First-principles data

Formula & Case & Functional & Remark & ⁶⁷Zn C_Q [MHz] \\
\hline
amorphous Ga-Zn mixed oxide with a molar Ga-to-Zn ratio of 1:5 & Zn atom (bonded to 4 O at 1.90 to 2.07 Å) (the lower in coupling of 2 such), sample 5, generated by quenching, no defect introduced & r2SCAN with semicore states & such values missed their lab check; a learned potential made the glass & 22.8 \\
amorphous In-Zn mixed oxide with a molar In-to-Zn ratio of 1:2 & Zn atom (bonded to 5 O; 3.02 Å from the defect) at interstitial H (charge -1; as a hydroxyl; nearest metals Zn at 2.5 Å, Zn at 2.6 Å, Zn at 2.6 Å, In at 2.7 Å and In at 2.7 Å) & HSE06 on r2SCAN geometries & such values missed their lab check; a learned potential made the glass; it may ionize in a larger cell; metals trap two of the electrons, and in HSE06 such forms are almost never as stable as charge +1; includes a lasting rearrangement of the glass & 12.1 \\